{"compound": "NiZnP2", "space_group": "Cmcm", "system": "(041) surface, no spin", "method": "r2SCAN", "work function φ [eV]": 5.0}
{"compound": "Na₃HgBiO", "space_group": "Cmcm", "system": "(110) face", "method": "r2SCAN", "work function φ [eV]": 3.0}
{"compound": "SrSi6", "space_group": "Cmcm", "system": "(111) surface", "method": "r2SCAN", "work function φ [eV]": 3.7}
{"compound": "Mo₃C₂", "space_group": "Fddd", "system": "(013) face", "method": "r2SCAN", "work function φ [eV]": 4.3}
{"compound": "Fe₁₃Si₂", "space_group": "P1̄", "system": "(011) face", "method": "r2SCAN", "work function φ [eV]": 4.0}
{"compound": "NiIr", "space_group": "R-3m", "system": "(01-15) surface", "method": "r2SCAN", "work function φ [eV]": 4.8}
{"compound": "MnCoRhSi", "space_group": "F-43m", "system": "(110) surface", "method": "r2SCAN", "work function φ [eV]": 4.6}
{"compound": "niobium trisulfide-HP", "system": "(100) face", "method": "r2SCAN+rVV10", "work function φ [eV]": 5.1}
{"compound": "Mn₃RuIr₂Si₃", "space_group": "Amm2", "system": "(140) face", "method": "r2SCAN", "work function φ [eV]": 4.5}
{"compound": "CoNiAs", "space_group": "Amm2", "system": "(120) face", "method": "r2SCAN", "work function φ [eV]": 4.6}
{"compound": "Cr₂P (dichromium phosphide)", "space_group": "Pnma", "system": "(210) face", "method": "PBEsol", "work function φ [eV]": 4.7}
{"compound": "Fe₃AlC", "space_group": "R3̄m", "system": "(0001) face", "method": "r2SCAN", "work function φ [eV]": 5.0}